DFT results

Ba3Cl8Pb (I4/mmm, tetragonal) by hybrid DFT (HSE06) → computed band gap 5.49 eV
Cr5LiSe8 (Cm, monoclinic) by DFT (r2SCAN) → heat of formation -0.89 eV per atom
BaCd2Ge2 (I4/mmm) by DFT (r2SCAN) → partial DOS of Ba 5d states at E_F per eV and Ba atom 0.21, partial DOS of Cd 4d states at E_F per eV and Cd atom 0.007, partial DOS of Ge 4s states at E_F per eV and Ge atom 0.028, partial DOS of Ge 4p states at E_F per eV and Ge atom 0.19
Ag8Ga6Mg (R-3, rhombohedral) by DFT (r2SCAN) → energy width ΔE of the hyperbolic window 0.00 eV, avg. Im ε_inter for λ from 800 to 2500 nm 69